Formula	Theory	Energy difference ΔE with respect to the starting configuration [eV]
SiC: 4H-SiC with 3 Si added and 2 C removed, structure d331fe	PBEsol	0.40
Si host + 2 C + 2 O (config. 282238)	PBEsol	-0.74
MoS2: monolayer MoS2 with 1 Mo and 2 S removed, structure e1d464	PBEsol	-1.01
HfO2: polar orthorhombic HfO2 with 3 O removed, in charge state +2, structure 7b65ba	r²SCAN	-0.40
GaN: the GaN(10−10) surface with 2 O and 1 H added, and 1 N removed, structure dad515	PBEsol	0.10
AlN: AlN with 1 Ge, 1 O and 1 H added, and 1 Al and 2 N removed, structure 2397bd	PBEsol	-2.73
MoSe2: monolayer MoSe2 with 3 H added and 2 Se removed, structure cd0c8e	r²SCAN	-0.06
Al2O3: α-Al2O3 with 1 Hf added, and 1 Al and 2 O removed, in charge state +1, structure dbd3cf	PBEsol	-0.21
SiO2: α-quartz with 2 O added, structure bdc5cf	PBEsol	-2.28
Ru: the Ru(0001) surface with 3 C and 1 O added, structure 2056e9	PBEsol	0.52
BN: monolayer hexagonal BN with 1 C and 1 O added, and 3 B removed, structure 5bc916	PBEsol	-1.15
ZrO2: monoclinic ZrO2 with 1 C and 2 Y added, and 2 Zr removed, structure 5e956a	PBEsol	-0.29
Ge: germanium with 1 B, 1 Sn and 2 H added, and 3 Ge removed, in charge state −1, structure d9c21a	PBEsol	-0.34
InP: the InP(110) surface with 2 O and 2 H added, and 3 In removed, structure efe64e	PBEsol	-2.07
GaAs: GaAs with 1 Te added and 3 As removed, in charge state −1, structure e47484	PBEsol	-1.11